HgP2 [P43212], (001) surface, 9.8 Å film by vdW-DF → conduction band minimum below the vacuum level 3.04 eV
Y4Ir2Pd [R-3m], (0001) surface, 15.6 Å film by PET-MAD-S 1.6 (machine-learned potential) → E_surf 0.95 J/m2
WTa3, (110) surface slab, thickness of about 9 Å, with substitution of the outermost W by Re by TASK → average DOS within approximately ±0.2 eV of the Fermi level 0.850 states/eV per atom
tetragonal CoLaBC [P4/nmm] by DFT-PBEsol → cell parameter a 3.716 angstrom, c 7.664 angstrom, calculated density 6.925 g/cc, average nearest-neighbor distance ⟨dNN⟩ 1.948 angstrom, shortest nearest-neighbor distance 1.521 angstrom